DFT results

Calculations on the (10$\bar{1}$0) surface plane of Cs$_{4}$BeP$_{2}$ in R$\bar{3}$m, rhombohedral (5.2 Å film) with HSE06 yield a calculated VBM–CBM gap of 0.34 eV.
With PBEsol, we obtain for the (0001) surface plane of GdCd$_{3}$ in P6$_{3}$/mmc, hexagonal (7.4 Å film) (remark: doubtful) a density of states within about 0.2 eV of the Fermi energy of 1.184 states/eV per atom.
Calculations on Ca$_{2}$Sn$_{4}$BiSb$_{3}$ in Pm, monoclinic with PBEsol yield a density ρ of 6.866 g/cm3, an average nearest-neighbor distance ⟨d$_{NN}$⟩ of 3.214 angstrom, a mean separation ⟨d⟩ between bismuth and its 12 closest neighbors of 3.457 angstrom and a mean separation ⟨d⟩ between antimony and its 12 closest neighbors of 3.431 angstrom.
With PBEsol, we obtain for HgGa4As4S in R3m (remark: doubtful: the gap is so narrow that the bands may be inverted) a directionally averaged hole effective mass (harmonic mean) of 0.052 m_e.